DFT results

With r2SCAN on r2SCAN+rVV10 geometries, we obtain for a C atom (bonded to 3 H and N; one of 8 alike) of intact adsorbed Hf(NMe2)4 on 0.25 ML O(fcc)/Ir(111)-(2×2) (surface coverage 0.98 nm⁻²) a Bader charge on C in the ground state of 0.27 e, a final-state Bader charge of C, including the core-hole charge of -0.82 e, an adsorbate's uptake of Bader electrons in response to core ionisation (overstates the charge transfer) of 0.50 and a spread of initial-state C 1s binding-energy shifts over like sites (maximum minus minimum) of 0.41 eV.
With HSE06 on r2SCAN geometries, we obtain for an O atom (bonded to 3 In and 1 Ga at 1.97 to 2.18 Å) in amorphous In-Ga-Zn oxide (In:Ga:Zn = 3:1:2) (defect-free, quenched sample 6) (remark: such values missed their lab check; a learned potential made the glass) a ¹⁷O quadrupolar coupling constant C_Q of -1.43 MHz.